amorphous SiO2 with 4.1 OH per nm², reaction O-H* + Ir(MeCp)(chd) → O-Ir(chd)* + MeCpH (Ir(MeCp)(chd) = (1,3-cyclohexadiene)(methylcyclopentadienyl)iridium) at a full inhibitor layer of (dimethylamino)trimethylsilane (bound by SiMe3(NMe2) + H* → SiC3H9* + C2H7N; 2.8 per nm²), less one molecule per cell,, 1.45 nm² cell
functional: optB88-vdW//r2SCAN+rVV10
remark: not checked against measurements; one patch of a glass that a learned potential made; the slab has a lower form
transition-state energy (relative to the separated reactants): 0.90 eV
activation barrier (from the adsorbed state): 1.84 eV
shift of the transition-state energy by the inhibitor (inhibited less uninhibited surface, each at its best site): 0.53 eV
reaction energy (from the separated reactants to the adsorbed products): 0.21 eV
reaction energy (from the separated reactants to the separated products): 1.01 eV

a-HfO<sub>2</sub> slab with 6.7 surface OH per nm², reaction O-H* + HfCl4 → O-HfCl3* + HCl at a full inhibitor layer of octylphosphonic acid (bound by OctPO3H2 + OH* → PC8H17O3* + H* + H2O; 5.0 per nm²), at a gas pressure of 10 Pa, in a 1.19 nm² simulation cell
functional: transition-state theory on optB88-vdW//r2SCAN+rVV10
remark: not checked against measurements; a surface atom is drawn up, over an unknown barrier; from a constrained structure, not a true saddle; one patch of a glass that a learned potential made; the final products' energy is unknown; the reference layer relaxed to a lower form; with estimated vibrations
log10 of the net rate per site in s⁻¹, ignoring competing reactions (150 °C): -61.6
log10 of the net rate per site in s⁻¹, ignoring competing reactions (250 °C): -50.1
log10 of the net rate per site in s⁻¹, ignoring competing reactions (350 °C): -42.2

bare TiN(100), reaction [C8H17O3P]H* + MoCl5 → [C8H17O3P]MoCl4* + HCl at a full inhibitor layer of octylphosphonic acid (bound by OctPO3H2 → PC8H18O3* + ½ H2; 5.0 per nm²), less one molecule per cell,, 1.78 nm² cell, gas at 10 Pa
functional: transition-state theory on rev-vdW-DF2//r2SCAN+rVV10
remark: not checked against measurements; an unconfirmed saddle; each molecule is taken to wait as the bound ion; the adsorbed precursor is ionized, so this holds only at about one per cell; the separated products may be too high; with estimated vibrations
log10 of the net rate per site in s⁻¹, ignoring competing reactions (250 °C): -8.0
log10 of the net rate per site in s⁻¹, ignoring competing reactions (400 °C): -6.7
log10 of the net rate per site in s⁻¹, ignoring competing reactions (550 °C): -5.9

Ru (0001), bare, reaction HfCl4 → HfCl3* + Cl* at a full inhibitor layer of benzenethiol (bound by PhSH → C6H5S* + ½ H2; 1.9 per nm²), less one molecule per cell,, at a gas pressure of 10 Pa, in a 1.57 nm² simulation cell
functional: transition-state theory on rev-vdW-DF2//r2SCAN+rVV10
remark: not checked against measurements; with estimated vibrations
Arrhenius activation energy of the reaction from the adsorbed state (250 °C): 0.31 eV
log10 of the rate constant of the reaction from the adsorbed state in s⁻¹ (250 °C): 10.1
log10 of the reverse rate constant in s⁻¹ (250 °C): 11.3
log10 of the forward rate per site in s⁻¹, ignoring the reverse reaction (250 °C): 4.1

Cu (111), bare, reaction C4H7O2* + H2O → nPrCOOH + OH* at a full inhibitor layer of butanoic acid (bound by nPrCOOH → C4H7O2* + ½ H2; 6.1 per nm²), 1.48 nm² surface unit cell
functional: r2SCAN+rVV10
Bader charge of the reacting H atom at the transition state: 0.64 e

W (110), bare, reaction CoCp2 → C10H9Co* + H* (by C-H scission; CoCp2 = bis(cyclopentadienyl)cobalt), at a gas pressure of 10 Pa, in a 1.13 nm² simulation cell
functional: transition-state theory on rev-vdW-DF2//r2SCAN+rVV10
remark: this method missed its lab check on sticking probabilities; the adsorbed molecule has a nearly broken bond
log10 of the net rate per site in s⁻¹, ignoring competing reactions (150 °C): 4.3
log10 of the net rate per site in s⁻¹, ignoring competing reactions (250 °C): 4.2
log10 of the net rate per site in s⁻¹, ignoring competing reactions (350 °C): 4.2
log10 of the net rate per site in s⁻¹, ignoring competing reactions (450 °C): 4.2

Mo (110), bare, reaction Ta(NtBu)(NMe2)3 → Ta(NtBu)(NMe2)2* + NMe2* (Ta(NtBu)(NMe2)3 = (tert-butylimido)tris(dimethylamido)tantalum) at a full inhibitor layer of (dimethylamino)trimethylsilane (bound by SiMe3(NMe2) → SiC5H14N* + ½ H2; 2.0 per nm²), at a gas pressure of 10 Pa, in a 1.54 nm² simulation cell
functional: transition-state theory on optB88-vdW//r2SCAN+rVV10
remark: not checked against measurements; from a constrained structure, not a true saddle; the inhibitors move aside, over an unknown barrier; with estimated vibrations
log10 of the rate constant of the reaction from the adsorbed state in s⁻¹ (250 °C): -8.6

amorphous MoO3 with 4.1 OH per nm² (a model of molybdenum's native oxide), carrying the product of Ru(PhEt)(Et-chd) → Ru(PhEt)* + Et-chd, reaction Ru(PhEt)* + H2 → RuH(PhEt)* + H* (with that H on an atom that held the fragment), 1.46 nm² cell
functional: r2SCAN+rVV10
remark: not checked against measurements; a lower path may exist; from a constrained structure, not a true saddle; one patch of a glass that a learned potential made; the precursor's own reaction is doubtful
transition-state energy (relative to the separated reactants): 0.77 eV